crystal, symmetry, case, method, remark, result
bare Si(001)-2×1, -, "band of the As-H stretch of AsH2 bonded to Si (the lower in wavenumber of 2 such; one mode per cell) at the reacting site after the step AsH3(g) → AsH2* + H* (at the two atoms of one dimer (bare Si and bare Ge)), 2.4 nm² cell", PBEsol, the product may have lower forms, harmonic frequency ω 2017 cm⁻¹
amorphous SiO2 with a surface OH density of 4.1 nm⁻², -, "loss peak (mostly the O-H stretch of OH bonded to Si; the lower in wavenumber of 2 such) in the infrared difference spectrum (after less before, reacting groups only, field normal to the surface, 20 cm-1 line width) of the step O-H* + SiHCl3 → O-SiHCl2* + HCl, 1.5 nm² cell", r2SCAN+rVV10, "such values missed their lab check in r2SCAN+rVV10; one small patch, and a learned potential made the glass; the product may have lower forms", harmonic frequency ω 3832 cm⁻¹
amorphous Si3N4 with 4.3 NH2/nm² and 4.3 NH/nm², -, "band of the antisymmetric N-H stretch of weakly hydrogen-bonded NH2 bonded to Si (mixed with the symmetric N-H stretch of hydrogen-bonded NH2 bonded to Si; one mode per cell), 1.2 nm² cell", rev-vdW-DF2, "such values missed their lab check in r2SCAN+rVV10; one small patch, and a learned potential made the glass", harmonic frequency ω 3405 cm⁻¹
Ge(110) covered with hydrogen except at the reacting site, -, "band of the bend of GeH bonded to three Ge (2 modes per cell) at the reacting site before the step SiH3CH3(g) → SiH2CH3* + H* (at two bonded surface atoms (bare Ge and bare Ge)), 1.4 nm² cell", PBEsol, -, mean harmonic wavenumber weighted by IR intensity 545 cm⁻¹
HfZrO4, Pc, "Mg on Hf's site next to interstitial H, polar orthorhombic phase, Hf and Zr in alternate (001) planes, charge -1, C1 symmetry, local vibrational mode: the 2nd highest of 2, a bend or wag of H across its bond to O", RPBE at r2SCAN's lattice, -, harmonic frequency ω 861 cm⁻¹
4H-silicon carbide, -, "H interstitial, 4H polytype, charge +1, Cs symmetry, local vibrational mode: the 3rd highest of 3, mostly of atoms other than the defect's H, in a phonon gap", r2SCAN, "its lab check passed, but had no case like this", harmonic frequency ω 682 cm⁻¹; harmonic frequency with ¹³C replacing one ¹²C atom 1.11 Å from the defect's H 666 cm⁻¹
monoclinic HfO2, P21/c, "C on O's site next to S on O's site, charge +1, at a 3-fold site of O, C1 symmetry, local vibrational mode: the only one, shared by the defect's C and S", HSE06 at r2SCAN's lattice, "its lab check passed, but had no case like this; may lie within the host's longitudinal optical band", harmonic frequency ω 866 cm⁻¹
"hydroxylated α-Al2O3(0001), with 15.3 bridging OH per nm²", -, "band of the bend of OH bonded to two Al (the highest in wavenumber of 4 such; one mode per cell) at the reacting site after the step O-H* + O-HfCl3* → (O)2HfCl2* + HCl (earlier: HfCl4 binds at O-H and loses Cl as HCl), 1.4 nm² cell", r2SCAN+rVV10, such values missed their lab check in r2SCAN+rVV10; the product may have lower forms, harmonic frequency ω 1055 cm⁻¹; harmonic frequency of the deuterated isotopologue (D replacing H) 786 cm⁻¹